With r2SCAN on HSE06 geometries, we obtain for tellurium replacing oxygen (Te_O) in monoclinic HfO2 (P2_1/c, No. 14) (charge -1, spin 1/2, on the O site with 3 Hf at a mean 2.08 Å, about C1 symmetry, nucleus: O with 4 Hf at 2.10 to 2.27 Å, 2.1 Å from the atom with the most spin) a nuclear quadrupole coupling constant of ¹⁷O of -0.47 MHz and a N↑ − N↓ in the atom's Voronoi cell of 0.074 electrons.
Calculations on a chlorine–hafnium defect pair (Cl_O–Hf_Zr) in monoclinic O2Zr (P2_1/c, No. 14) (charge 0, spin 1/2, on the O site with 3 Zr at a mean 2.09 Å, about C1 symmetry, nucleus: O with 4 Zr at 2.10 to 2.30 Å, 2.1 Å from the atom with the most spin) with r2SCAN on HSE06 geometries yield a nuclear quadrupole coupling constant of ¹⁷O of -0.38 MHz and a N↑ − N↓ in the atom's Voronoi cell of 0.067 electrons.